| Formula | Space group | Case | Theory | Remark | Result |
|---|---|---|---|---|---|
| Mn5Ga6 | Immm | - | EV93 | - | density of states within about 0.4 eV of the Fermi level 0.640 states/eV per atom; spin polarisation near the Fermi level -37.44 %; largest spin moment on one atom 2.944 μB |
| RhSn2 | Fm-3m | Sb substituting for Sn, 1 in 16 | HSE | - | density of states within about 0.4 eV of the Fermi level 0.288 states/eV per atom |
| Y2Rh2Zn | Immm | - | r2SCAN+D3(BJ)-ATM | - | density of states within about 0.4 eV of the Fermi level 0.486 states/eV per atom |
| HfZnAl2 | P4/mmm | copper substitutional on zinc, substitution level 1/8 | LDA | - | density of states within about 0.4 eV of the Fermi level 0.270 states/eV per atom |
| Y5Ni2Sn | Fmmm | neutral Y vacancy (14-fold site), 32-atom cell | r²SCAN | - | density of states within about 0.4 eV of the Fermi level 0.973 states/eV per atom |
| Hf4FePt | P4/mcc | neutral interstitial oxygen atom, periodic cell with 24 atoms | LDA | - | density of states within about 0.4 eV of the Fermi level 0.981 states/eV per atom |
| CaNi5 | P6/mmm | neutral interstitial hydrogen atom, periodic cell with 36 atoms | HSE | - | density of states within about 0.4 eV of the Fermi level 0.241 states/eV per atom; spin polarisation near the Fermi level -17.03 %; net spin moment of the cell 21.09 μB; largest spin moment on one atom 0.926 μB |
| Pt2ZnGa2 | P-3m1 | silver substitutional on platinum, Ag doping level: 16.7% | rVV10 | - | density of states within about 0.4 eV of the Fermi level 0.304 states/eV per atom |
| ScPd5Si | P4/mmm | nickel substitutional on silicon, substitution level 1/4 | r2SCAN+rVV10 | - | density of states within about 0.4 eV of the Fermi level 0.448 states/eV per atom; spin polarisation near the Fermi level -19.08 %; net spin moment of the cell 1.301 μB; largest spin moment on one atom 0.997 μB |
| VIr6Rh | P4/mmm | manganese substitutional on iridium (next to 8 Ir and 4 Rh), substitution level 1/24 | HISS | - | density of states within about 0.4 eV of the Fermi level 0.532 states/eV per atom; spin polarisation near the Fermi level 0.55 %; net spin moment of the cell 1.208 μB; largest spin moment on one atom 4.314 μB |
| Sc3CoIn2 | P4/mmm | neutral scandium-site vacancy (12-fold site), periodic cell with 24 atoms | GGA-PBEsol | doubtful | density of states within about 0.4 eV of the Fermi level 0.639 states/eV per atom |
| MgCrO3 | R-3 | gallium substitutional on chromium, substitution level 1/8 | r²SCAN | - | density of states within about 0.4 eV of the Fermi level 0.257 states/eV per atom; spin polarisation near the Fermi level 100 %; net spin moment of the cell 13 μB; largest spin moment on one atom 1.723 μB |
| Mg3PdAl3Ge2 | P-62m | arsenic substitutional on germanium, As doping level: 8.33% | LDA | - | density of states within about 0.4 eV of the Fermi level 0.231 states/eV per atom |
| CaLa2Ag6 | P6/mmm | - | HSE12s | - | density of states within about 0.4 eV of the Fermi level 0.588 states/eV per atom |
| Sc3Pd12Al | P4/mmm | - | SOGGA | - | density of states within about 0.4 eV of the Fermi level 0.717 states/eV per atom |
| Hf4Ti3C2N5 | R3m | phosphorus substitutional on nitrogen (site 2 of 5), P doping level: 20% | GGA-PBEsol | - | density of states within about 0.4 eV of the Fermi level 0.326 states/eV per atom |
| Ti3Re8Al | P3m1 | - | r²SCAN | - | density of states within about 0.4 eV of the Fermi level 0.755 states/eV per atom |
| Mg2MoPd9 | P4/mmm | In substituting for Mg, 1 in 8 | HSE | - | density of states within about 0.4 eV of the Fermi level 0.424 states/eV per atom |
| Si4GeSn3 | R3 | neutral Sn-on-Ge antisite, 32-atom cell | r²SCAN | - | density of states within about 0.4 eV of the Fermi level 0.240 states/eV per atom |
| Ag5Cu4 | P31m | neutral Ag vacancy (next to 6 Ag and 6 Cu), 27-atom cell | r²SCAN | - | density of states within about 0.4 eV of the Fermi level 0.275 states/eV per atom |
| Rh2PtCuAl8 | C222 | - | HISS | - | density of states within about 0.4 eV of the Fermi level 0.307 states/eV per atom |
| Sr3Ag9In2 | C2/m | Ba substituting for Sr (18-fold site), 1 in 6 | r²SCAN | - | density of states within about 0.4 eV of the Fermi level 0.412 states/eV per atom |
| HfRu2FeC | P4/mmm | neutral Hf-on-Ru antisite, 30-atom cell | GGA-PBEsol | - | density of states within about 0.4 eV of the Fermi level 0.551 states/eV per atom |
| Ba3Sc2ZrO9 | P-3m1 | - | LDA | - | density of states within about 0.4 eV of the Fermi level 0.813 states/eV per atom |
| Ta4VMoC4 | P-1 | zirconium substitutional on tantalum (site 2 of 2), substitution level 1/12 | GGA-PBEsol | - | density of states within about 0.4 eV of the Fermi level 0.535 states/eV per atom |
| Ag2CuAl4 | Cm | - | GGA-PBEsol | - | density of states within about 0.4 eV of the Fermi level 0.319 states/eV per atom |
| Ti2TaGe6 | C222 | - | OFR2 | - | density of states within about 0.4 eV of the Fermi level 0.347 states/eV per atom |
| PtZn3 | Pm-3m | cobalt substitutional on platinum, substitution level 1/8 | HISS | - | density of states within about 0.4 eV of the Fermi level 0.261 states/eV per atom |
| Mg3Pt3Zn2 | P63/mcm | gallium substitutional on zinc, substitution level 1/8 | r²SCAN | - | density of states within about 0.4 eV of the Fermi level 0.346 states/eV per atom |
| Fe3Pd2 | P4/mmm | platinum substitutional on palladium (site 2 of 2), Pt doping level: 25% | r²SCAN | - | density of states within about 0.4 eV of the Fermi level 0.625 states/eV per atom; spin polarisation near the Fermi level -61.92 %; net spin moment of the cell 19.66 μB; largest spin moment on one atom 3.302 μB |
| dinickel germanide | P63/mmc | manganese substitutional on nickel (11-fold site), substitution level 1/24 | r²SCAN | - | density of states within about 0.4 eV of the Fermi level 0.567 states/eV per atom; spin polarisation near the Fermi level -1.27 %; net spin moment of the cell 1.875 μB; largest spin moment on one atom 2.674 μB |
| LaMn2BSi2 | P4/mmm | Sn substituting for Si, 1 in 8 | r2SCAN+rVV10 | - | density of states within about 0.4 eV of the Fermi level 0.353 states/eV per atom; spin polarisation near the Fermi level -13.76 %; net spin moment of the cell 21.49 μB; largest spin moment on one atom 2.857 μB |